Sn₅PoTe₄ [I4mm, tetragonal] was studied in r2SCAN+rVV10, where its incompressibility equals 37 GPa.